First-principles data

Be2B2O5 (Cmc21) was studied in r2SCAN meta-GGA, where its formation energy from the elements equals -2.69 eV/atom. Within r2SCAN meta-GGA, ThFe3Co2 (P6/mmm) is found to have a formation energy from the elements of -0.04 eV/atom. Experiment gives Al2SiO5 (sillimanite, Pnma) a formation enthalpy of -3.3507 eV/atom (298 K). Within r2SCAN meta-GGA, Al2SiO5 (P21/m) is found to have a formation energy from the elements of -3.19 eV/atom. Within DFT (PBE), palladium(III) oxide (Cmmm) is found to have a formation energy from the elements of -0.41 eV/atom.